Calculated properties

GFN1-xTB (tight binding) gives rhombohedral ordered In0.5Ga1.5O3 (R32) a relative energy E_rel (reference: R3 ordering) of 20.65 meV atom⁻¹. r2SCAN gives rhombohedral KLiNb2O6 (R3m) (R3m ordering, 40% unlike pairs) a relative energy E_rel (reference: R3 ordering) of 333.4 meV atom⁻¹. rSCAN predicts that Al3GaO6 (R32) (remark: doubtful: it includes the strain energy of another functional's geometry) has a relative energy E_rel (reference: R3 ordering) of 7.782 meV atom⁻¹. LDA predicts that Zn2ZrTiO6 (R-3) (R-3 order with 0% unlike pairs) (remark: doubtful: it includes the strain energy of another functional's geometry) has a relative energy E_rel (reference: R3 ordering) of 14.56 meV atom⁻¹.